DFT results

The point defect Sc_i⁰ in Sc8RuCu2 (#2) (33-atom supercell) was studied in DFT-r2SCAN, where its maximum displacement of a host atom from its unrelaxed position equals 1.483 Å.
Within DFT-HSE06, the point defect O_i⁰ in PbZrO3 (#74) (30-atom supercell) is found to have a maximum displacement of a host atom from its unrelaxed position of 0.337 Å.